Computed values

Compound, Case, Functional, Remark, Energy of the dissociated state (two OH groups) relative to the molecular state [eV]
one added water molecule (whole or as two hydroxyls) in amorphous InGaZnO4 of low density (5.24 g/cm³), "at a site beside a void where it rests at charge 0 as two hydroxyls, with O bonded to Zn at 2.04 Å, In at 2.21 Å, Zn at 2.27 Å, and O bonded to Zn at 1.98 Å, In at 2.15 Å", HSE06 (relaxed in HSE06), "a learned potential made the glass; not checked against measurements, and a related check on crystals missed; one site in one model", -0.46
one added water molecule (whole or as two hydroxyls) in amorphous In-Ga oxide (In:Ga = 3:1), mean over near-void sites, HISS, "a learned potential made the glass; not checked against measurements, and a related check on crystals missed", -0.69
one added water molecule (whole or as two hydroxyls) in amorphous Ga-Zn oxide (Ga:Zn = 2:1), "at a site beside a void where it rests at charge 0 as a whole molecule, with O bonded to Zn at 2.14 Å", HISS, "a learned potential made the glass; not checked against measurements, and a related check on crystals missed; one site in one model; includes a lasting rearrangement of the glass", -0.13